hydroxylated wz-ZnO(0001) (5.6 μ-OH nm⁻²), surface Zn atom (bonded to 4 O; 1.3 Å below the adsorbate-free surface's top heavy atom; one of 2 alike) beside the adsorbed product of the step O-ZnEt* + N2O → O-Zn(OEt)* + N2 (earlier: ZnEt2 binds at O-H and loses Et as C2H6), coverage = 0.92/nm2 by HSE06 ΔSCF on r2SCAN+rVV10 geometries (remark: its lab check passed, but had no case like this; the slab has an unscreened polarization field; the slab's own field lowers the top's lines by roughly 0.2 eV against the substrate's; the product may have lower forms) -> core-level Zn 2p3/2 binding-energy shift (relative to the substrate's own line) 0.47 eV